We ran optB86b-vdW on Na$_6$OS$_8$Si$_3$ in No. 14 and found that its volume is 21.7 Å³ per atom.